At the r2SCAN+SOC level, the (110) surface of CuZnBi (F-43m) (4.4 Å film) (remark: doubtful) shows a density of states within about 0.2 eV of the Fermi level of 0.180 states/eV per atom.